Calculated properties

When an F atom (in CF2; bonded to C; one of 2 alike) of reacted CF2 (inserted into a surface Si-Si bond) on (2×1)-reconstructed Si(100) surface with each dimer atom capped by one Cl (coverage 0.85 per nm²) is calculated with r²SCAN ΔSCF on r²SCAN+rVV10 geometries (remark: other products may be lower), the F 1s binding energy (referenced to the vacuum level of the adsorbate-free surface, calibrated to one measured line) is 691.44 eV.

When an F atom (bonded to 2 W of the surface) of reacted SiF4 (split into F3Si (on W) and F (on W)) on uncovered (110) face of tungsten (coverage 0.88 per nm²) is calculated with r²SCAN ΔSCF on r²SCAN+rVV10 geometries (remark: its lab check passed, but had no case like this; other products may be lower), the binding energy of the F 1s photoemission line (zero at the Fermi level, calibrated using one measured line) is 684.18 eV.

We ran r²SCAN ΔSCF on r²SCAN+rVV10 geometries on an F atom (bonded to W, and to Ti of the surface; one of 4 alike) of intact adsorbed WF6 on bare TiN (100) substrate (coverage 0.86 per nm²) (remark: its lab check passed, but had no case like this) and found that its binding energy of the F 1s photoemission line (zero at the Fermi level, calibrated using one measured line) is 684.76 eV.

When an F atom (bonded to 2 Hf of the surface) of reacted XeF2 (split into Xe (on Hf) and 2 × F (on Hf)) on clean monoclinic HfO2(-111) slab (coverage 0.76 per nm²) is calculated with HSE06 ΔSCF on r²SCAN+rVV10 geometries (remark: its lab check passed, but had no case like this; other products may be lower), the F 1s binding energy (referenced to the vacuum level of the adsorbate-free surface, calibrated to one measured line) is 690.18 eV.

When an F atom (bonded to Si of the surface) of reacted F2 (split into F (on Si) and FHO (with OH from the slab, with no bond to the surface)) on α-cristobalite SiO2(101) surface with 4.9 single silanol groups per nm² (coverage 0.61 per nm²) is calculated with PBEsol ΔSCF on r²SCAN+rVV10 geometries (remark: its lab check passed, but had no case like this; other products may be lower), the F 1s binding energy (referenced to the vacuum level of the adsorbate-free surface, calibrated to one measured line) is 692.36 eV.

We ran HSE06 ΔSCF on r²SCAN+rVV10 geometries on an F atom (bonded to Cl; F-Cl 1.61 Å) of gaseous chlorine trifluoride (ClF3) (isolated molecule) and found that its binding energy E_b of the fluorine 1s level with respect to the vacuum level on a scale anchored to one measured peak is 694.87 eV and its F 1s BE shift (reference: F attached to H in HF vapor) is 0.56 eV.

We ran HSE06 ΔSCF on r²SCAN+rVV10 geometries on an F atom (bonded to Zr of the surface; accepting an H bond from O; one of 2 alike) of reacted F2 (split into 2 × F (on Zr)) on hydroxylated monoclinic ZrO2(-111) surface (4.5 bridging OH/nm²) (coverage 0.75 per nm²) (remark: its lab check passed, but had no case like this; other products may be lower) and found that its F 1s binding energy (referenced to the vacuum level of the adsorbate-free surface, calibrated to one measured line) is 688.40 eV.

We ran PBEsol ΔSCF on r²SCAN+rVV10 geometries on an F atom (in CF; bonded to C) of reacted CF2 (split into CF (on Ru) and F (on Ru)) on Ru(0001)-(2×2) with 0.25 ML of O in hcp sites (coverage 0.99 per nm²) (remark: its lab check passed, but had no case like this; other products may be lower) and found that its binding energy of the F 1s photoemission line (zero at the Fermi level, calibrated using one measured line) is 685.84 eV.